First-principles data

Crystal	Symmetry	Method	Formation energy [eV atom⁻¹]
Li₂Fe₃N₃	P1, no. 1	r2SCAN	-0.26
AuCr₂SbO₄	P1, no. 1	r2SCAN+U+rVV10	-1.57
BaMg₃Cd₂Bi₄	P3̄m1, no. 164	r2SCAN	-0.44
Ga₅Ge₂	Pnma, no. 62	r2SCAN	0.00
Zn₂S₃	Pmn2₁, no. 31	r2SCAN+rVV10	-0.74
Sc₃N	P6₃/mmc, no. 194	r2SCAN	-1.04
tetragonal FeV₂O₄	-	r2SCANh	-2.49
CsCrN₂	Fd3̄m, no. 227	r2SCAN	-0.57
Co2O(PO4)	P4122	r2SCAN+U	-1.82
V₆SbP	Pmna, no. 53	r2SCAN	-0.47
NiGeWO6	P21/c	r2SCAN+U	-1.84
Rh₂Si	Fm3̄m, no. 225	PBEsol	-0.69
PoTeSe	P2₁3, no. 198	rev-vdW-DF2	0.15
PdGa₂O₅	C2/m, no. 12	r2SCAN	-1.42
TiIrF₅	P4/nmm, no. 129	r2SCAN+U	-2.63
Rh3F4	P-1	r2SCAN	-1.28